## C [Fd-3m], As on C's site next to Mg on C's site, charge 0, spin 1/2, about C3v symmetry, nucleus: C with 3 C at 1.48 to 1.57 Å and 1 Mg at 1.82 Å, 2.48 Å from the atom with the most spin, mean of 3 alike
DFT-HSE06 results
smallest-magnitude principal value of the ¹³C hyperfine tensor: 33.3 MHz
A(¹³C) principal value (second largest in magnitude): 33.8 MHz
¹³C hyperfine principal value A_zz (largest in magnitude): 85.0 MHz
core-polarization contribution to the ¹³C isotropic hyperfine coupling constant: -19.6 MHz